DFT results

- SnGe5Te6 (No. 8), neutral interstitial Te, calculated in a cell of 36 atoms: DFT-r2SCAN largest host-atom relaxation distance 1.104 Å
- PdK3H5 (No. 127), neutral Pd vacancy, calculated in a cell of 36 atoms: DFT-HSE06 largest host-atom relaxation distance 1.860 Å
- PdFr2H6 (No. 225), neutral interstitial H, calculated in a cell of 36 atoms: DFT-HSE06 largest host-atom relaxation distance 0.001 Å
- MnCaOS (No. 36), neutral interstitial Mn, calculated in a cell of 32 atoms: DFT-HSE06 (remark: not the ground state) largest host-atom relaxation distance 1.367 Å
- CdK2CsF5 (No. 71), neutral interstitial K, calculated in a cell of 36 atoms: DFT-r2SCAN largest host-atom relaxation distance 1.308 Å
- MnNiSe2 (P-3m1), neutral Ar interstitial, 36-atom cell: DFT-r2SCAN (remark: doubtful) largest host-atom relaxation distance 3.014 Å
- Ti4Zr2C5 (R-3m), neutral Ti interstitial, 33-atom cell: DFT-r2SCAN largest host-atom relaxation distance 0.284 Å
- In2PdPtBa (No. 129), neutral interstitial Ba, calculated in a cell of 30 atoms: DFT-r2SCAN largest host-atom relaxation distance 1.311 Å